Calculated properties

A neutral Ru-on-Al antisite defect (site 2 of 3) in intermetallic Ru2CoNi2Al3 [R3m] (32-atom supercell, referenced to the pure elements) was studied in N12 (remark: doubtful: it includes the strain energy of another functional's geometry), where its formation energy equals 2.85 eV.